Computed values

orthorhombic Mg5S2SeTe2 (Imm2, #44) was studied in MS0, where its effective mass of electrons equals 0.26 m_e.
Within DFT (r2SCAN), monoclinic Cd2Pb4Se3Te3 (Cm, #8) (remark: doubtful) is found to have an effective mass of electrons of 0.21 m_e.
Within DFT (r2SCAN), cubic AlIrTiZn (F-43m, #216) is found to have an effective mass of electrons of 1.28 m_e.
trigonal Ba2CaNb2O9Sr (P-3m1, #164) was studied in r2SCAN+D3(BJ), where its effective mass of electrons equals 0.90 m_e.
Within DFT (LDA), triclinic CdH4MgO4 (P1, #1) is found to have an effective mass of electrons of 0.37 m_e.
tetragonal KLiMgSe2 (I-4m2, #119) was studied in DFT-PBEsol, where its effective mass of electrons equals 0.23 m_e.
Within hybrid DFT (HSE06), Mg2Hg5Te7 (R3m) is found to have an effective mass of electrons of 0.04 m_e.
rhombohedral Al3As2Ga2P3 (R3m, #160) was studied in optB88-vdW, where its effective mass of electrons equals 0.37 m_e.